formula & symmetry & method & result \\
\hline
Ba1 Li1 Na1 Sn1 & F-43m & DFT (r2SCAN) & Fermi-level density of states g(EF) in the presence of SOC 0.08 per eV per atom \\
Mn1 Ni1 O8 P2 & R3 & r²SCAN+U & opposite-spin valence band edge below the VBM 0.05 eV; energy separation between the spin-up and spin-down conduction band minima 0.09 eV \\
Cd2 Co1 Np1 O6 & P2_1/c & r²SCAN+U & average volume per atom 12.3 Å³/atom \\
Nb1 Pd6 W1 & Pmm2 & DFT (r2SCAN) & Nb 4d PDOS per atom integrated over occupied states 4.0; barycentre of the filled part of the Nb 4d band referenced to the Fermi energy -3.08 eV; W 5d PDOS per atom integrated over occupied states 4.7; barycentre of the filled part of the W 5d band referenced to the Fermi energy -3.01 eV; Pd 4d PDOS per atom integrated over occupied states 9.2; barycentre of the filled part of the Pd 4d band referenced to the Fermi energy -3.61 eV \\
GdCuPb & P63/mmc & DFT (r2SCAN) & Fermi-level density of states g(EF) in the presence of SOC 0.21 per eV per atom \\
Ca1 Y5 Zn6 & Cmmm & DFT (r2SCAN) & density of states at the Fermi level 0.71 per eV per atom \\
Br1 Li7 N2 & Cmmm & DFT (r2SCAN) & magnitude of e²qQ/h at the Br site 38.8 MHz; highest NQR transition frequency for Br 19.5 MHz \\
neodymium hydroxychloride (Nd(OH)2Cl) & P2_1/m & DFT (r2SCAN) & avg. Bader charge (Nd) 2.27 e; avg. Bader charge (O) -1.32 e; avg. Bader charge (H) 0.57 e; avg. Bader charge (Cl) -0.78 e \\
La1 O12 Y7 & C2/c & DFT (r2SCAN) & electron density-of-states effective mass 0.63 m0; effective density of states in the conduction band at 300 K 1.2e+19 cm⁻³; CB1–CB2 separation 0.24 eV; hole effective mass 4.3 m0; hole density-of-states effective mass 9.5 m0; NV (300 K) 7.3e+20 cm⁻³ \\
RaPdF4 & Cmc21 & DFT (r2SCAN) & Pd 4d PDOS per atom integrated over occupied states 8.3; barycentre of the filled part of the Pd 4d band referenced to the valence band edge Ev -1.77 eV; F 2p PDOS per atom integrated over occupied states 5.7; barycentre of the filled part of the F 2p band referenced to the valence band edge Ev -3.68 eV \\
Cl7 Cs3 Pa1 & Cm & r²SCAN+rVV10 & electron density-of-states effective mass 14 m0; effective density of states in the conduction band at 300 K 1.4e+21 cm⁻³; energy separation to the next conduction band of the same spin 0.00 eV; spin splitting between the conduction band edges 0.46 eV; hole density-of-states effective mass 19 m0; NV (300 K) 2.1e+21 cm⁻³ \\
In3 S6 Sn1 & P2_1/m & r²SCAN+rVV10 & average volume per atom 21.6 Å³/atom \\
Ru1 Si1 Zr1 & P-62m & DFT (r2SCAN) & real dielectric function ε1(633 nm) 12; optical dielectric constant (imaginary part, 633 nm) 27 \\
La3 Ru1 Sn1 & Pm & DFT (r2SCAN) & Fermi-level density of states g(EF) in the presence of SOC 0.66 per eV per atom \\
Lu5 Tl3 & P6_3/mcm & DFT (r2SCAN) & Tl 6p PDOS per atom integrated over occupied states 2.6; barycentre of the filled part of the Tl 6p band referenced to the Fermi energy -1.65 eV \\
Pd3 Zn1 Zr8 & P4/mmm & DFT (r2SCAN) & interband ε2 at 0.5 eV 56; interband ε2 at 0.75 eV 40; interband ε2 at 1 eV 40; interband ε2 at 1.25 eV 31; interband ε2 at 1.5 eV 32; interband ε2 at 2 eV 27 \\